DFT results

Within r2SCAN meta-GGA, a neutral missing copper atom (VCu) in Hf$_5$CuAu$_3$ [I4mm] is found to have a change in total supercell magnetisation on introducing a vacancy of 0.07 Bohr magnetons.
A neutral missing oxygen atom (VO) in AgTaO$_3$ [R-3c] was studied in DFT (PBEsol), where its change in total supercell magnetisation on introducing a vacancy equals 0.00 Bohr magnetons.
Within r2SCAN meta-GGA, a neutral missing nitrogen atom (VN) in Mo$_2$N [I4$_1$/amd] is found to have a change in total supercell magnetisation on introducing a vacancy of 0.00 Bohr magnetons.
Within r2SCAN meta-GGA, a neutral missing nitrogen atom (VN) in Ca(N$_3$)$_2$ [Fddd] is found to have a change in total supercell magnetisation on introducing a vacancy of 1 Bohr magnetons.
A neutral missing nickel atom (VNi) in Tc$_{23}$Ni$_6$Pd$_{15}$ [Pm] was studied in r2SCAN meta-GGA, where its change in total supercell magnetisation on introducing a vacancy equals 0.00 Bohr magnetons.
Within r²SCAN+rVV10, a neutral missing tellurium atom (VTe) in Na$_4$HgTe$_2$ [P4/mmm] is found to have a change in total supercell magnetisation on introducing a vacancy of 0.00 Bohr magnetons.
A neutral Ag vacancy in AgHgCd2InTeS4 [C2221] was studied in r²SCAN+rVV10, where its change in total supercell magnetisation on introducing a vacancy equals 0.00 Bohr magnetons.
A neutral missing oxygen atom (VO) in Ba$_2$Sn$_3$O$_8$ [C2/m] was studied in r2SCAN meta-GGA, where its change in total supercell magnetisation on introducing a vacancy equals 0.00 Bohr magnetons.